Calculated properties

We ran r2SCAN+rVV10 on C<sub>7</sub>H<sub>6</sub>N<sub>2</sub>S<sub>3</sub> (space group P2<sub>1</sub>/c, monoclinic) and found that its Bader partial charge averaged over C sites is -0.02 e, its Bader partial charge averaged over H sites is 0.31 e, its Bader partial charge averaged over N sites is -1.23 e and its Bader partial charge averaged over S sites is 0.24 e.
We ran r²SCAN on Zr3ZnAl3 (space group C2/m) and found that its Bader partial charge averaged over Zr sites is 1.07 e, its Bader partial charge averaged over Zn sites is -1.63 e and its Bader partial charge averaged over Al sites is -0.53 e.
When CoRu<sub>3</sub> (space group Pmmn, orthorhombic) is calculated with r²SCAN, the Bader partial charge averaged over Co sites is 0.17 e and the Bader partial charge averaged over Ru sites is -0.06 e.
We ran r²SCAN on Eu<sub>6</sub>H<sub>26</sub>Mg<sub>7</sub> (space group C2/m, monoclinic) and found that its Bader partial charge averaged over Eu sites is 1.46 e, its Bader partial charge averaged over Mg sites is 1.66 e and its Bader partial charge averaged over H sites is -0.78 e.
We ran r²SCAN on Fe<sub>6</sub>Ga<sub>6</sub>Y (space group Immm, orthorhombic) and found that its Bader partial charge averaged over Y sites is 1.61 e, its Bader partial charge averaged over Fe sites is -0.10 e and its Bader partial charge averaged over Ga sites is -0.17 e.
When AuCu<sub>2</sub>Zn<sub>5</sub> (space group Fmmm, orthorhombic) is calculated with r²SCAN, the Bader partial charge averaged over Cu sites is -0.13 e, the Bader partial charge averaged over Au sites is -0.88 e and the Bader partial charge averaged over Zn sites is 0.23 e.
When Y<sub>2</sub>ZnZr (space group P4/mmm, tetragonal) is calculated with r²SCAN, the Bader partial charge averaged over Y sites is 1.22 e, the Bader partial charge averaged over Zr sites is -0.98 e and the Bader partial charge averaged over Zn sites is -1.45 e.
We ran r²SCAN on In<sub>2</sub>Rh<sub>3</sub>Y (space group P-3m1, trigonal) and found that its Bader partial charge averaged over Y sites is 1.65 e, its Bader partial charge averaged over Rh sites is -0.88 e and its Bader partial charge averaged over In sites is 0.50 e.
When Nb<sub>3</sub>Ti<sub>6</sub>Zn (space group P2<sub>1</sub>/m, monoclinic) is calculated with r²SCAN, the Bader partial charge averaged over Ti sites is 0.69 e, the Bader partial charge averaged over Nb sites is -0.98 e and the Bader partial charge averaged over Zn sites is -1.22 e.
We ran r2SCAN+rVV10 on RbFe2Te3 (space group Cmcm) and found that its Bader partial charge averaged over Rb sites is 0.82 e, its Bader partial charge averaged over Fe sites is 0.62 e and its Bader partial charge averaged over Te sites is -0.69 e.
We ran r²SCAN on B<sub>4</sub>Rh<sub>4</sub>Sr (space group P4<sub>2</sub>/n, tetragonal) and found that its Bader partial charge averaged over Sr sites is 1.42 e, its Bader partial charge averaged over Rh sites is -0.32 e and its Bader partial charge averaged over B sites is -0.03 e.
When Rh2IrO6 (space group Pnnm) is calculated with r²SCAN, the Bader partial charge averaged over Rh sites is 1.59 e, the Bader partial charge averaged over Ir sites is 1.96 e and the Bader partial charge averaged over O sites is -0.86 e.
When Co<sub>3</sub>F<sub>5</sub>O (space group Amm2, orthorhombic) is calculated with r2SCAN+U, the Bader partial charge averaged over Co sites is 1.63 e, the Bader partial charge averaged over O sites is -1.05 e and the Bader partial charge averaged over F sites is -0.77 e.
We ran r2SCAN+rVV10 on CdHg<sub>2</sub>K<sub>2</sub>Te<sub>4</sub> (space group C2/m, monoclinic) and found that its Bader partial charge averaged over K sites is 0.81 e, its Bader partial charge averaged over Hg sites is 0.13 e, its Bader partial charge averaged over Cd sites is 0.71 e and its Bader partial charge averaged over Te sites is -0.65 e.
When CdP<sub>15</sub> (space group P-1, triclinic) is calculated with r2SCAN+rVV10, the Bader partial charge averaged over Cd sites is 0.70 e and the Bader partial charge averaged over P sites is -0.05 e.
We ran r2SCAN+rVV10 on AgEuSb (space group P6<sub>3</sub>/mmc, hexagonal) and found that its Bader partial charge averaged over Eu sites is 1.34 e, its Bader partial charge averaged over Ag sites is -0.38 e and its Bader partial charge averaged over Sb sites is -0.97 e.